Q: What does a collision-limit estimate on ωB97M-V//PBE0-D3(BJ) give for the gas-phase reaction Co(CO)2(NO)(SMe2) → Co(CO)(NO)(SMe2) + CO (remark: not checked against measurements; the functionals disagree widely; spin-contaminated)?
A: The maximum possible log10 k∞ at 200 °C, k∞ in s⁻¹ is 6.4, the maximum possible log10 k∞ at 300 °C, k∞ in s⁻¹ is 8.4 and the maximum possible log10 k∞ at 400 °C, k∞ in s⁻¹ is 9.9.

Task: estimate the PBE0-D3(BJ)//ωB97X-D3(BJ) result for the gas-phase dissociative electron attachment e⁻ + HfCp2Cl2 → HfCpCl2 + Cp⁻ (remark: not checked against measurements).
Answer: thermodynamic energy threshold E_thr at 0 K 2.14 eV

Task: estimate the r²SCAN+rVV10 result for one H2 molecule in porous OSG (SiCOH) with CH3/Si = 2/3 (Si27C18O45H54 cell) (static, min.-energy site, 1 cell, d(center–nearest atom) = 3.04 Å in pristine glass, min. contact d(H···O) = 2.78 Å) (remark: the glass is a bond-switching model).
Answer: net charge of the molecule from Bader analysis 0.00 e, length of the intramolecular bond (r_intra) 0.746 Å, max. atomic displ. (host atoms) 0.05 Å and ΔE_strain of the amorphous host 0.00 eV

Task: estimate the r²SCAN+rVV10 result for wz-Al0.75Sc0.25N with Ge and compensating vacancies on 6.25% and 2.08% of the cation lattice sites, respectively (0 GPa, Al32Sc12Ge3N48 quasirandom supercell, single configuration).
Answer: effective number of nearest neighbors of N 3.7 and mean interatomic distance from N to its bonded neighbors 1.925 Å

Q: What does PBE0-D3(BJ) give for the gas-phase reaction SnF2Cl2 → SnFCl2 + F?
A: The Sn-F internuclear distance to the outgoing ligand in the undissociated reactant is 1.889 Å, the overall Wiberg-Mayer bond order between the leaving ligand and the rest of the complex is 0.62, the compliance-based force constant of the bond that breaks is 421 N/m, the net Bader charge on the leaving group in the reactant is -0.69 e and the bond snapping energy (electronic, unrelaxed fragments) is 447 kJ mol⁻¹.

Q: What does r2SCAN give for an ordered substitutional alloy with Sn occupying 1/8 of the Al sites in aluminium nitride (AlN) in #186 (wurtzite phase, neutral Al7SnN8 cell with P3m1 symmetry, under uniaxial tensile stress in the [0001] direction) (remark: run without spin, though a magnetic state lies lower at the highest stress)?
A: The bond distance r_Al–N (bond with the largest elongation, ε_tensile = 0%) is 1.948 Å, the bond distance r_Al–N (bond with the largest elongation, ε_tensile = 1%) is 1.962 Å, the bond distance r_Al–N (bond with the largest elongation, ε_tensile = 2.5%) is 1.985 Å, the bond distance r_Al–N (bond with the largest elongation, ε_tensile = 5%) is 2.033 Å, the bond distance r_Al–N (bond with the largest elongation, ε_tensile = 7.5%) is 2.101 Å and the bond distance r_Al–N (bond with the largest elongation, ε_tensile = 10%) is 2.186 Å.

Q: What does PBEsol give for a 2-atom Sb cluster on W(110) (lowest form found, unreacted with the surface) (remark: the same calculation in r2SCAN+rVV10 missed its lab check)?
A: The average adatom–adatom binding energy per atom of the cluster, isolated-adatom reference (positive = attractive) is -0.09 eV, the E_(N−1) + E1 − EN (adsorbed clusters and isolated adatom) is -0.18 eV and the per-atom atomisation energy of the adsorbed cluster into gas-phase atoms, leaving the clean slab is 4.96 eV.

Task: estimate the r²SCAN-D4//ωB97X-D3(BJ) result for the gas-phase dissociation VMe3 → VMe2 + CH3 (remark: not checked against measurements).
Answer: bond dissociation energy at 0 K 2.24 eV

Task: estimate the r2SCAN result for C-segregated Ir(111)/TiN(001) coincidence interface (preferred site, area per solute 1.02 nm², surface cell ratio 16:11, relative rotation 4.3°, residual TiN strain 3.6% / 0.3%) (remark: an idealized interface, with no sites tried inside the TiN).
Answer: d_min(C-N) at the C solute 1.35 Å, q_Bader of the C solute 0.01 e and Voronoi polyhedral volume of the C solute atom 8.6 Å3

Q: What does r2SCAN give for one impact of a neutral 5 eV Cl atom on Si(100)-(2×1), with one Cl on each dimer atom (incident along the normal, aimed at a point 0.1 Å from the highest Si atom, on a line that passes 0.75 Å from Cl 1.9 Å above the top and 0.10 Å from Si at the top, slab at 0 K, at the moment of the greatest force on the projectile) (remark: not checked against measurements; one trajectory, not a mean)?
A: The potential energy relative to the slab at rest and the projectile at infinity is 2.29 eV.

Q: What does PBEsol ΔSCF on r²SCAN+rVV10 geometries give for a Cl atom (in Cl3MoO; bonded to Mo) of reacted MoOCl4 (split into Cl3MoO (on Al and Ru) and Cl (on Al and Ru)) on bare, unpassivated (110) RuAl (adsorbed at an areal density of 1.00/nm²) (remark: its lab check passed, but had no case like this; other products may be lower)?
A: The BE(Cl 2p3/2) relative to the Fermi edge with single-line experimental calibration is 198.08 eV.

Q: What does r2SCAN give for a Ga atom (with a share of the trapped electrons; neighbours O at 1.83, 1.86 and 1.89 Å; nearest metal In at 2.70 Å; 4.4 Å from the defect) at interstitial H (charge -1; as a hydroxyl; nearest metals In at 2.6 Å, Ga at 2.6 Å, In at 2.6 Å, Ga at 2.9 Å and Ga at 3.3 Å) in In-Ga-Zn oxide (amorphous, 1:2:1 metal atomic ratio) (remark: not checked against measurements; a learned potential made the glass; metals trap two of the electrons, and in HSE06 such forms are almost never as stable as charge +1; includes a lasting rearrangement of the glass; without the cell's charged background, about 0.2 eV higher per unit of positive charge; with the core hole its sign may differ)?
A: The initial-state Ga 1s core-level binding energy shift relative to the Ga average in the defect-free film is 0.34 eV and the Ga 1s BE shift (initial state only, same atom, defective minus pristine) is 0.39 eV.

Q: What does RPBE//rev-vdW-DF2 give for scission of a ring bond in cyclo[C(CHC)CHCHCHCH]*, yielding CHCHCHCHCCHC*, on Ni(111)?
A: The activation barrier relative to the adsorbed reactant is 0.96 eV.

Q: What does r2SCAN give for a Zn atom (bonded to 4 O; 3.06 Å from the defect) at interstitial H (charge -1; as H on metal; nearest metals Zn at 1.6 Å, Zn at 2.6 Å, Ga at 2.7 Å, Zn at 3.1 Å and In at 3.1 Å) in low-density a-InGaZnO4 (ρ = 5.24 g/cm³) (remark: such values missed their lab check; a learned potential made the glass; usually not the lowest form at this charge)?
A: The C_Q (e²qQ/h) of ⁶⁷Zn is -24.4 MHz and the asymmetry parameter of the nuclear quadrupole interaction is 0.19.

Task: estimate the ωB97M-V with measured sublimation enthalpies and rev-vdW-DF2's formation energy of the solid result for the reaction RuH2(PF3)4(g) + 18 AlH3(N(CH3)3)(g) → RuAl6(s) + 12 AlH2F(g) + 18 N(CH3)3(g) + 10 H2(g) + 4 PH3(g) (remark: this method missed its lab check).
Answer: enthalpy change of the reaction at 298 K 2.10 eV

Q: What does r²SCAN+rVV10 give for polar orthorhombic (space group No. 29) ZrO2 co-substituted with Al (6.25% of cation sites) and Ga (6.25% of cation sites) plus compensating O-site vacancies (3.12% of O sites) (0 GPa, Zr28Al2Ga2O62 quasirandom supercell, single configuration) (remark: the polar phase is strongly distorted)?
A: The average clamped static dielectric constant is 27.7, the clamped static relative permittivity along a (long axis) is 20.5, the clamped static relative permittivity along b is 28.0 and the static dielectric constant along the polar c axis at fixed strain is 34.5.

Q: What does B2GP-PLYP-D3(BJ)//ωB97X-D3(BJ) give for the gas-phase dissociative ionization e⁻ + BBr3(NCMe) → BBr2(NCMe)⁺ + Br + 2 e⁻ (NCMe: acetonitrile) (remark: not checked against measurements)?
A: The thermodynamic energy threshold E_thr at 0 K is 9.24 eV.

Q: What does PBEsol on HSE06 geometries give for Fe substituting for Ti in anatase titanium(IV) oxide in #141 (charge -2, spin 2, about D2d symmetry, nucleus: Ti with 6 O at 1.87 to 2.02 Å, 3.02 Å from the atom with the most spin, mean of 4 alike)?
A: The integrated spin magnetization in the atom's Voronoi volume is -0.004 electrons.

Task: estimate the CCSD(T)//ωB97X-D3(BJ) result for the loss of H⁻ from ZrH3Cl on gas-phase electron attachment to leave neutral ZrH2Cl (remark: not checked against measurements; a structure keeps a stray imaginary mode).
Answer: thermodynamic energy threshold E_thr at 0 K 2.33 eV

Q: What does PBE0-D3(BJ) give for gaseous [Y(NMe2)3]2?
A: The dipole moment is 0.56 D, the HOMO energy, E_HOMO is -5.44 eV, the computed HOMO/LUMO gap, ΔEH-L is 4.64 eV, the ZPVE is 1271.7 kJ mol⁻¹, the standard-state entropy at 298 K is 870 J/(mol K) and the wavenumber of the strongest IR-active mode in the harmonic approximation is 2936 cm⁻¹.

Task: estimate the transition-state theory on rev-vdW-DF2//r²SCAN+rVV10 result for the etch step (*O)2(*S)SiF + H(g) → (*O)(*S)SiF• + *OH (H• breaking the Si-O back bond, from the O side; S in place of one of the site's O neighbours) on OH-covered SiO2 (101) surface (α-cristobalite model) with 4.9 (Si-O)3Si-OH groups per nm² (in-plane supercell area: 1.63 nm2) (remark: r2SCAN+rVV10 missed its lab check on barriers; a lower path may exist; semilocal DFT tends to lower or remove radicals' barriers).
Answer: base-10 logarithm of the forward rate per unoccupied site in s⁻¹, from the gas at 1 Torr, 25 °C -14.3, base-10 logarithm of the forward rate per unoccupied site in s⁻¹, from the gas at 1 Torr, 250 °C -5.9 and base-10 logarithm of the forward rate per unoccupied site in s⁻¹, from the gas at 1 Torr, 600 °C -1.5

Q: What does rev-vdW-DF2 give for CCCCC(ads) → CCCC(ads) + C(ads) on mixed-terminated (Al/Sc) Al3Sc(111) (remark: this method missed its lab check)?
A: The activation barrier relative to the adsorbed reactant is 1.47 eV.

Q: What does LC-ωPBE-D3(BJ)/SMD//B3LYP-D4 with no outer waters give for the aqueous conversion of [WO2(H2PO4)(OH)(H2O)2] (distorted octahedral, singlet, ligand bound by 1 phosphoryl O, protonated at phosphoryl O ×2) to [WO(H2PO4)(OH)3(H2O)] (octahedral, singlet, ligand bound by 1 phosphoryl O, protonated at phosphoryl O ×2) (balanced by liquid water; ligand, in any protonation state: phosphate) (remark: not checked against measurements)?
A: The ΔG° at 25 °C is 6.5 kJ mol⁻¹.

Q: What does r²SCAN with half a core hole give for a hydroxyl's O at interstitial H (charge +1) in amorphous InZnO_x (In/Zn = 1/3) (remark: such values missed their lab check; a learned potential made the glass; some sites include a lasting rearrangement of the glass)?
A: The mean O K-edge absorption onset over 15 sites (cross-section threshold 0.25 Mb, 1 eV broadening, calibrated to the measured ZnO peak) is 533.45 eV, the O K-edge XANES onset energy (minimum across 15 sites, 0.25 Mb cross-section criterion, 1 eV broadening, energy scale aligned with the measured ZnO peak) is 532.76 eV, the O K-edge XAS leading-edge position at a cross section of 0.25 Mb, maximum over 15 absorbing sites, with 1 eV broadening and energies calibrated to the measured ZnO peak is 534.03 eV, the SD (1σ) of the O K-edge XANES onset energy over 15 sites is 0.40 eV, the ⟨E_onset⟩ of O K-edge XAS over the 3 sites bound to 1 In and 2 Zn (σ = 0.25 Mb, 1 eV smearing, energy scale set by the measured ZnO peak) is 533.40 eV and the O K-edge XAS leading-edge position at a cross section of 0.25 Mb, averaged across the 9 absorbing atoms each bonded to 3 Zn, with 1 eV broadening and energies calibrated to the measured ZnO peak is 533.69 eV.

Task: estimate the rev-vdW-DF2 result for CH2CH adsorbed on the Mo/N-terminated (001) surface of β-Mo2N (remark: this method missed its lab check).
Answer: reaction energy of formation from gaseous CH4 and gaseous H2 1.31 eV

Task: estimate the HSE06 on r²SCAN+rVV10 geometries result for P21/c ZrO2 with 6.25% of the cations replaced by Y, charge-balanced by O vacancies at 1.56% site concentration (in-plane lattice fixed to the polar phase's (111) plane at +3% biaxial strain, most stable orientation of this phase, one Zr30Y2O63 special quasirandom structure) (remark: not checked against measurements).
Answer: computed bandgap energy (counting any defect levels) 5.22 eV

Task: estimate the r²SCAN+rVV10 result for the reaction C6H17N2Si* + H2O → SiMe2(NMe2)2 + OH* at a full inhibitor layer of bis(dimethylamino)dimethylsilane (bound by SiMe2(NMe2)2 → SiC6H17N2* + ½ H2; 2.0 per nm²) on bare Mo(110) (1.54 nm² cell).
Answer: H–C separation at the saddle point for the bond that forms 1.45 Å, O–H separation at the saddle point for the bond that breaks 1.19 Å, C-Mo interatomic distance at the TS geometry (shorter of two bonds broken in the reaction) 2.55 Å, longer of the two scissile C–Mo bond lengths in the TS geometry 2.82 Å, N-Mo interatomic distance at the TS geometry (shorter of two bonds broken in the reaction) 2.38 Å and longer of the two scissile N–Mo bond lengths in the TS geometry 2.51 Å

Q: What does r²SCAN+rVV10 give for a free-standing (100) nanosheet of β-Ga2O3 (C2/m) containing 4 layers of cations (indices based on a 12.2 × 3.0 × 5.8 Å unit cell, bare surfaces) (remark: not checked against measurements)?
A: The average bond length d_avg in cation layer 1 from the surface (mean of both sides of the slab) is 1.919 Å and the average bond length d_avg in cation layer 2 from the surface (mean of both sides of the slab) is 1.930 Å.

Task: estimate the HSE06 on r²SCAN geometries result for an O atom (bonded to 2 Ga and 1 Zn; 2.94 Å from the defect) at an O vacancy (charge +2; the missing O was bonded to 2 In and 2 Ga; nearest metals Ga at 2.2 Å, In at 2.3 Å, In at 2.5 Å, Ga at 2.8 Å and Zn at 3.3 Å) in In-Ga-Zn oxide (amorphous, 4:1:1 metal atomic ratio) (remark: such values missed their lab check; a learned potential made the glass; includes a lasting rearrangement of the glass).
Answer: ¹⁷O C_Q 3.75 MHz

Q: What does r²SCAN with semicore states give for an O atom (bonded to 4 In at 2.14 to 2.42 Å) in In-Ga-Zn oxide (amorphous, 2:1:1 metal atomic ratio) (melt-quench model no. 6, without defects) (remark: such values missed their lab check; a learned potential made the glass)?
A: The ¹⁷O C_Q is -3.10 MHz.

Task: estimate the r²SCAN+rVV10 result for a free-standing (0001) film of 10 cation layers cut from layered hexagonal (P63/mmc) GaN (indices based on a 3.3 × 3.3 × 4.7 Å unit cell, bare surfaces) (remark: not checked against measurements; the k-mesh can miss a band edge).
Answer: VBM depth below the mean vacuum level of the two faces 5.29 eV, χ (mean of both faces) 3.22 eV and computed bandgap energy (counting any surface states) 2.07 eV

Task: estimate the r²SCAN+rVV10 result for a vacuum-separated HfO2 (111) slab containing 5 cation planes and constructed from the non-centrosymmetric orthorhombic structure (space group Pca2_1) (c as the polar axis, uptake of 4 H2O per surface plus transfer of 1 H⁺ from the positive to the negative surface, cell area 45 Å²) (remark: not checked against measurements; some molecules are loosely bound and turn easily; sensitive to the arrangement of H).
Answer: ΔE_vac (P+ surface minus P− surface) 1.00 eV and ionization energy shift with respect to the bare film (referenced to the bulk band edge, average of both faces) -1.67 eV